{"formula": "cubic BN", "case": "B_N defect, charge +1, spin 1/2, about Cs symmetry, nucleus: B with 3 B at 1.60 to 1.73 Å, part of the defect and with the most spin", "xc": "DD-PBE0 on HSE06 geometries", "remark": "the ground state is unsure; the sign means little, as η is near 1", "e²qQ/h for ¹¹B [MHz]": -5.74}